DFT results

transition-state theory on r2SCAN+rVV10 (no better than guessing on published processes) predicts that the initial uptake of RuO4 after the inhibitor hexafluoroacetylacetone (enol) (100 Pa; a full layer wherever it stays) on clean Ru(0001) surface versus an a-SiO2 surface with 4.1 OH groups per nm² (gas-phase precursor at a pressure of 10 Pa) (remark: this method missed its lab check on sticking probabilities; first steps on ideal surfaces, not a film's selectivity; one patch of a glass that a learned potential made; the limits are for a further step that takes 1 s or no time; the slab has a lower form; this approach missed its lab check on selectivity; uptake on Ru(0001) is rough) has a lower bound on log10(r_uptake on Ru(0001) / r_uptake on SiO2) at 150 °C of 3.9, a lower bound on log10(r_uptake on Ru(0001) / r_uptake on SiO2) at 250 °C of 3.3, a lower bound on log10(r_uptake on Ru(0001) / r_uptake on SiO2) at 350 °C of 2.9, an upper bound for the uptake rate on Ru(0001) relative to that on SiO2, as log10, at 150 °C of 16.0, an upper bound for the uptake rate on Ru(0001) relative to that on SiO2, as log10, at 250 °C of 15.4 and an upper bound for the uptake rate on Ru(0001) relative to that on SiO2, as log10, at 350 °C of 15.0.